First-principles data

HSE run on oxygen monovacancy in the near-interface region of nitrogen-incorporated SiO2 on the 4H-SiC polar faces, interface 2: nitrided SiO2/4H-SiC(000-1), C face, depth into amorphous SiO2: 5.4 Å, site coordination: 2 Si (remark: one site in one model; the carrier is trapped on other atoms nearby; its rebonding leaves an atom further out short of a bond; not converged with the cell's size; this method missed its lab check) finished: effective correlation energy U (charge +1) = 1.33 eV
r²SCAN run on O interstitial near where Al2O3 meets the (0001) face of Al0.25Ga0.75N, 0.5 Å into the Al0.25Ga0.75N from interface 1, the Ga face, (0001), of Al0.25Ga0.75N against Al2O3, bonded to 1 Al + 3 Ga at charge +2, bonded to 1 Al + 2 Ga at charge -2 (remark: one site in one model; includes a wider rearrangement of the stack; the defect moves or rebonds away from this site; its depth differs with its charge; the same calculation in HSE06 missed its lab check) finished: effective correlation energy U (charge 0) = 1.74 eV, effective correlation energy U (charge -1) = -0.03 eV
HSE run on Cu_i near the a-SiO2/a-InGaZnO4 interface, z = 0.2 Å into a-InGaZnO4 (z = 0 at interface 2), nearest bonded atoms 4 O at q = +3 and 2 O at q = +1 (remark: one site in one model; not converged with the cell's size) finished: effective correlation energy U (charge +2) = 2.46 eV
r²SCAN run on O-vacancy defect near the interface of an amorphous HfO2 film on amorphous In2O3, layer: amorphous In2O3, distance from interface 1: 3.7 Å, bonded atoms: 3 In (remark: one site in one model; a lower structure may be missing; the same calculation in HSE06 missed its lab check) finished: effective correlation energy U (charge +1) = -0.74 eV
TASK run on an O vacancy near the interface of amorphous Al2O3 on monolayer MoS2, 6.3 Å into the amorphous Al2O3 from interface 2, at a site bonded to 3 Al (remark: one site in one model; includes a wider rearrangement of the stack; not converged with the cell's size; an unsure charge correction; a lower structure may be missing; the same calculation in HSE06 missed its lab check) finished: effective correlation energy U (charge +1) = -1.95 eV
HISS run on O-vacancy defect near the interface of an amorphous ZrO2 film on amorphous Al2O3, interface 1, depth 0.1 Å into a-Al2O3, CN(Al) = 2, CN(Zr) = 1 (remark: one site in one model; includes a wider rearrangement of the stack; not converged with the cell's size; a lower structure may be missing; the same calculation in HSE06 missed its lab check) finished: effective correlation energy U (charge +1) = -1.18 eV
HISS run on Ga vacancy near the interface of coherently strained Al0.25Ga0.75N on GaN(0001), interface 2: N-polar GaN(000-1) in contact with Al0.25Ga0.75N, site 6.1 Å into Al0.25Ga0.75N with 4 N neighbours (remark: one site in one model; the defect moves or rebonds away from this site; includes a wider rearrangement of the stack; not converged with the cell's size; a broken-symmetry spin state; the same calculation in HSE06 missed its lab check) finished: effective correlation energy U (charge +2) = -1.02 eV
HISS run on interstitial In near the interface of amorphous Al2O3 on amorphous InGa3Zn2O8, 2.8 Å into the amorphous InGa3Zn2O8 from interface 1, bonded to 6 O at charge +3, bonded to 1 Ga + 3 O at charge +1 (remark: one site in one model; includes a wider rearrangement of the stack; not converged with the cell's size; the same calculation in HSE06 missed its lab check) finished: effective correlation energy U (charge +2) = -0.58 eV
HISS run on O at an interstitial site in amorphous In-Ga-Zn oxide (In:Ga:Zn = 4:2:3 at. ratio), at a site where it rests at charge 0 as a peroxide ion, with O bonded to In at 2.14 Å, In at 2.25 Å, In at 2.34 Å, and O bonded to In at 2.15 Å (remark: a learned potential made the glass; not checked against measurements, and a related check on crystals missed; a single hole may be bound too weakly; one site in one model; includes a lasting rearrangement of the glass) finished: effective correlation energy U = -0.81 eV
r²SCAN run on O at an interstitial site in amorphous In-Ga-Zn oxide (In:Ga:Zn = 2:1:3 at. ratio), at a site where it rests at charge 0 as a peroxide ion, with O bonded to Zn at 2.01 Å, Ga at 2.13 Å, Zn at 2.39 Å, and O bonded to Zn at 1.98 Å, Zn at 2.09 Å, In at 2.50 Å (remark: a learned potential made the glass; not checked against measurements, and a related check on crystals missed; a single hole may be bound too weakly; one site in one model; includes a lasting rearrangement of the glass) finished: effective correlation energy U = -0.32 eV
HSE run on a Si vacancy near the interface of SiO2 on relaxed Si0.5Ge0.5(001), 8.9 Å into the Si0.5Ge0.5 from interface 2, at a site bonded to 2 Ge + 2 Si (remark: one site in one model; not converged with the cell's size; this method missed its lab check) finished: effective correlation energy U (charge 0) = 0.31 eV, effective correlation energy U (charge -1) = 0.24 eV
HSE run on Ge vacancy near the interface of HfO2/SiO2 on Si0.5Ge0.5(001) pseudomorphically strained to Si, distance into Si0.5Ge0.5 from interface 1 of 1.7 Å, interface 1 being the upper (001) face of Si0.5Ge0.5 against SiO2, neighbours 4 Si (remark: one site in one model; a nearby site is lower; a lower state of another sort isn't counted; includes a wider rearrangement of the stack; not converged with the cell's size; this method missed its lab check) finished: effective correlation energy U (charge -1) = 0.44 eV
r²SCAN run on O_i near the a-HfO2/a-Al2O3 interface, 0.9 Å into the amorphous HfO2 from interface 1, bonded to 1 Hf + 1 O at charge +2, bonded to 2 Al + 1 Hf at charge -2 (remark: one site in one model; includes a wider rearrangement of the stack; not converged with the cell's size; the same calculation in HSE06 missed its lab check) finished: effective correlation energy U (charge +1) = 0.54 eV
r²SCAN run on O-vacancy defect near the interface of an amorphous La2O3 film on amorphous HfO2, layer: amorphous La2O3, distance from interface 1: 4.9 Å, bonded atoms: 4 La (remark: one site in one model; a lower electronic state wasn't relaxed; the same calculation in HSE06 missed its lab check) finished: effective correlation energy U (charge -1) = 0.21 eV
TASK run on N vacancy near the SiO2/polar-Al0.25Ga0.75N interfaces, 3.9 Å into the Al0.25Ga0.75N from interface 1, the metal face, (0001), of Al0.25Ga0.75N against SiO2, at a site bonded to 2 Al + 2 Ga (remark: one site in one model; includes a wider rearrangement of the stack; the same calculation in HSE06 missed its lab check) finished: effective correlation energy U (charge +1) = 2.83 eV, effective correlation energy U (charge 0) = 0.27 eV
HISS run on a Ga vacancy near the interface of HfO2 on GaAs(110), 5.0 Å into the GaAs from interface 2, the lower (110) face of GaAs against HfO2, at a site bonded to 4 As (remark: one site in one model; the defect moves or rebonds away from this site; the same calculation in HSE06 missed its lab check) finished: effective correlation energy U (charge +2) = -0.63 eV, effective correlation energy U (charge +1) = 1.28 eV
r²SCAN run on interstitial Si near the interface of HfO2/SiO2 on Si(001), 2.2 Å into the amorphous SiO2 from interface 2, the first interface of SiO2 with HfO2, bonded to 4 O at charge +2, bonded to 2 O at charge 0 (remark: one site in one model; includes a wider rearrangement of the stack; the defect moves or rebonds away from this site; not converged with the cell's size; its depth differs with its charge; the same calculation in HSE06 missed its lab check) finished: effective correlation energy U (charge +1) = -0.85 eV
HISS run on O-vacancy defect near the interface of an amorphous ZrO2 film on amorphous SiO2, layer: amorphous SiO2, distance from interface 2: 2.7 Å, bonded atoms: 2 Si (remark: one site in one model; not converged with the cell's size; the same calculation in HSE06 missed its lab check) finished: effective correlation energy U (charge +1) = -1.06 eV
TASK run on Zn substituting for Al near the a-Al2O3/a-InGaZnO4 interface, layer: amorphous Al2O3, distance from interface 2: 0.4 Å, bonded atoms: 4 O (remark: one site in one model; involves a charge at which the stack's own anions bond to each other; not converged with the cell's size; the same calculation in HSE06 missed its lab check) finished: effective correlation energy U (charge 0) = 0.46 eV
TASK run on Zn substituting for Hf near the a-HfO2/a-InGaZn4O7 interface, layer: amorphous HfO2, distance from interface 2: 1.0 Å, bonded atoms: 7 O (remark: one site in one model; includes a wider rearrangement of the stack; involves a charge at which the stack's own anions bond to each other; the same calculation in HSE06 missed its lab check) finished: effective correlation energy U (charge 0) = 0.57 eV
HISS run on nitrogen vacancy (V_N) in the vicinity of the SiO2/GaN(1-100) interface, depth in GaN = 0.5 Å relative to interface 1, first-shell neighbours 3×Ga, 1×Si (remark: one site in one model; includes a wider rearrangement of the stack; the carrier is trapped on other atoms nearby; the same calculation in HSE06 missed its lab check) finished: effective correlation energy U (charge +1) = 1.65 eV, effective correlation energy U (charge 0) = 0.29 eV, effective correlation energy U (charge -1) = 1.03 eV
r²SCAN run on interstitial O near the interface of amorphous HfO2 on amorphous InGaZnO4, 0.0 Å into the amorphous HfO2 from interface 1, bonded to 2 O at charge +2, bonded to 1 Ga + 1 Hf + 1 Zn at charge -2 (remark: one site in one model; includes a wider rearrangement of the stack; the defect moves or rebonds away from this site; not converged with the cell's size; its depth differs with its charge; the same calculation in HSE06 missed its lab check) finished: effective correlation energy U (charge -1) = -1.26 eV
HISS run on N vacancy near the Si3N4/polar-GaN interfaces, 1.4-Å depth in GaN relative to interface 1, (0001) (Ga-polar) GaN face adjoining Si3N4, bonded to 4 Ga atoms (remark: one site in one model; a lower state of another sort isn't counted; the same calculation in HSE06 missed its lab check) finished: effective correlation energy U (charge 0) = 0.18 eV
HISS run on H_i near the a-La2O3/a-SiO2 interface, site in a-La2O3 at 5.3 Å from interface no. 2, bound to 1 O in the +1 state and to 3 La in the -1 state (remark: one site in one model; the H stays a proton, with its electrons on the stack's own atoms; not converged with the cell's size; the same calculation in HSE06 missed its lab check) finished: effective correlation energy U (charge 0) = -1.87 eV